CdSnGe₂Te₂ (R3m), neutral Te monovacancy (next to 3 Sn), 24-atom cell | PBE+D3(BJ) | average outward relaxation of the first-neighbor shell around the defect: -0.461 Å | maximum atomic displacement in the host lattice: 0.497 Å
half-Heusler ZrCoBi, neutral Zr on the Co site, 24-atom cell | DFT (r2SCAN) | largest local magnetic moment (spin contribution): 1.238 μB
InN (F-43m) | MACE-MPA-0 (machine-learned potential) | maximum phonon frequency at Γ (simulation cell): 545.5 cm^-1
ordered GeS₀.₅Te₀.₅ (Cm) | hybrid DFT (HSE06) | calculated min. direct gap: 1.103 eV